Calculated properties

We ran r2SCAN on monoclinic Sc2PSe (C2/m) and found that its average DOS within approximately ±0.4 eV of the Fermi level is 0.387 states/eV per atom and its maximum phonon frequency at Γ (simulation cell) is 300.1 cm⁻¹. We ran LDA on orthorhombic Mg5TiAl2 (C222) and found that its average DOS within approximately ±0.4 eV of the Fermi level is 0.711 states/eV per atom and its maximum site-projected spin moment is 0.000 μB.